DFT results

compound	symmetry	system	functional	remark	surface energy [J/m²]
(100)-oriented tetragonal CuInSn surface	P4/nmm	11.2 Å thick layer	LDA	doubtful: it includes the strain energy of another functional's geometry	0.81
(101)-oriented tetragonal CaCo2Sn2 surface	I4/mmm	11.7 Å thick layer	WC	doubtful: it includes the strain energy of another functional's geometry	1.39
(10-10)-oriented hexagonal Y6GaAs2 surface	P-62m	6.8 Å thick layer	PET-MAD-S 1.6 (machine-learned potential)	-	0.86
(100)-oriented tetragonal Rh3Pd surface	I4/mmm	5.7 Å thick layer	PBEsol	-	2.50
(11-20)-oriented trigonal K2PbSnAs2 surface	P3m1	4.2 Å thick layer	PET-MAD-S 1.6+D3(BJ) (machine-learned potential)	-	0.49
(001)-oriented orthorhombic LaYO3 surface	-	11.7 Å thick layer	PBEsol	-	1.15
Ta2WMo	P4mm	(110) surface, 9.0 Å film	PBEsol	-	3.05
(100)-oriented monoclinic MgSbSe2I surface	C2/m	13.2 Å thick layer	PET-OMat-S (machine-learned potential)	-	0.13
(110)-oriented tetragonal Sc4TiIr5 surface	P4/mmm	8.7 Å thick layer	r2SCAN+SOC	doubtful: it includes the strain energy of another functional's geometry	2.06
(010)-oriented monoclinic CuAlSSe surface	Cc	3.8 Å thick layer	r²SCAN	-	0.45
(11-20)-oriented rhombohedral Zr3N4 surface	R-3m	3.4 Å thick layer	r²SCAN	-	1.86
MgPt5Pd2	I4/mmm	(100) surface, 5.8 Å film	HSE12	doubtful: it includes the strain energy of another functional's geometry	1.95
(100)-oriented tetragonal In5P2As3 surface	I-4m2	8.5 Å thick layer	PBEsol	-	0.59
(100)-oriented tetragonal Ti2Ta5 surface	I4/mmm	8.2 Å thick layer	HSE06	doubtful: it includes the strain energy of another functional's geometry	2.27
CaNiSiGe2	I4mm	(100) surface, 4.2 Å film	PBEsol	-	1.01
BeCd4SSe4	R3m	(11-20) surface, 6.2 Å film	r2SCAN+D3(BJ)	doubtful: it includes the strain energy of another functional's geometry	0.46
Y3ScAl4	P4/mmm	(110) surface, 4.9 Å film	HSE06	doubtful: it includes the strain energy of another functional's geometry	1.15
TaRu5	P-62m	(10-10) surface, 16.4 Å film	MACE-MPA-0 (machine-learned potential)	-	2.83
(010)-oriented monoclinic NiV2Se4 surface	C2/m	6.7 Å thick layer	PBEsol	-	0.72
RhPdBi4	P4/mmm	(101) surface, 3.9 Å film	r2SCAN+SOC	doubtful: it includes the strain energy of another functional's geometry	0.38
K2NaIrH6	Fm-3m	(110) surface, 11.3 Å film	r2SCAN+SOC	-	0.50
(100)-oriented tetragonal Zn4STe3 surface	I-42m	11.8 Å thick layer	PBEsol	-	0.70
(100)-oriented tetragonal GdPt2Si2 surface	P4/nmm	8.3 Å thick layer	BEEF-vdW	doubtful: it includes the strain energy of another functional's geometry	1.27
Pt8Ga	I4/mmm	(110) surface, 11.7 Å film	PBEsol	-	2.18